Simulation summary

formula & case & method & remark & log10 k$_{fwd}$ (k$_{fwd}$ in s⁻¹, adsorbed reactant) at 250 °C \\
\hline
a-HfO$_2$ slab with 6.7 surface OH per nm² & reaction [CHO2]* + HfCl4 → Cl* + [CHO2]HfCl3* at a full inhibitor layer of HCOOH (bound by HCOOH + OH* → CHO2* + H2O; 6.7 per nm²), less one molecule per cell,, at a gas pressure of 10 Pa, in a 1.19 nm² simulation cell & transition-state theory on optB88-vdW//r2SCAN+rVV10 & not checked against measurements; from a constrained structure, not a true saddle; one patch of a glass that a learned potential made; with estimated vibrations & 9.7 \\